Within HSE06 ΔSCF on r2SCAN geometries, a Ga atom (with a share of the trapped electrons; neighbours O at 1.93, 1.94 and 1.94 Å; nearest metal Ga at 2.42 Å; 5.1 Å from the defect) at an O vacancy holding one H (charge -1; as H on metal; the missing O was bonded to 2 Ga; nearest metals Ga at 1.9 Å, Ga at 2.3 Å, Zn at 2.6 Å, Ga at 2.9 Å and Zn at 3.0 Å) in a-InGaZnO (In:Ga:Zn = 1:4:1) (remark: not checked against measurements; a learned potential made the glass; metals trap two of the electrons, and in HSE06 such forms are almost never as stable as charge +1; without the cell's charged background, about 0.2 eV higher per unit of positive charge) is found to have a Ga 2p core-level binding energy shift relative to the Ga average in the defect-free film of -0.26 eV.

A Ga atom (bonded to 1 O at 1.84 Å and 2 N at 1.85 Å; 2.0 Å from the defect's centre; 1.1 Å into the GaN from the interface) at an N vacancy (charge +3; 0.6 Å into the GaN from the interface) in a stack of SiO2/GaN(1-100) stack was studied in r2SCAN ΔSCF on HSE06 geometries (remark: atoms' shifts narrowly missed their lab check; one small model of the interface; includes a wider rearrangement of the stack; atoms move off their sites; not converged with the cell's size), where its change in the same atom's Ga 2p binding energy on introducing the defect equals 1.88 eV.

A Ga atom (neighbours O at 1.85, 1.88, 1.96, 2.01 and 2.17 Å; nearest metal Ga at 3.03 Å; 1.77 Å from the defect) at an O vacancy (charge +2; the missing O was bonded to 3 Ga; nearest metals Ga at 1.8 Å, Ga at 2.5 Å, Ga at 2.5 Å, Ga at 2.5 Å and Ga at 3.1 Å) in Ga2O3 with an amorphous structure was studied in LAK ΔSCF on r2SCAN geometries (remark: not checked against measurements; a learned potential made the glass; includes a lasting rearrangement of the glass; without the cell's charged background, about 0.2 eV higher per unit of positive charge), where its Ga 2p core-level binding energy shift relative to the Ga average in the defect-free film equals 0.76 eV.

A metal with a share of the trapped electrons at an O vacancy holding one H (charge -1; with two electrons trapped on metals) in a-InGaZnO (In:Ga:Zn = 1:3:2) was studied in HSE06 ΔSCF on r2SCAN geometries (remark: not checked against measurements; a learned potential made the glass; without the cell's charged background, about 0.2 eV higher per unit of positive charge; some sites may ionize in a larger cell; some sites aren't minima in HSE06; some sites include a lasting rearrangement of the glass; most sites are probably less stable than at charge +1), where its average Ga 2p binding energy shift for 22 sites occupied by Ga, with respect to the Ga average in the defect-free film equals -0.56 eV, its minimum Ga 2p core-level binding-energy shift over 22 Ga sites (relative to the Ga mean in the defect-free film) equals -1.42 eV and its Ga 2p core-level shift (CLS) from the mean Ga 2p BE of the defect-free film, maximum across the 22 sites that are Ga equals 0.08 eV.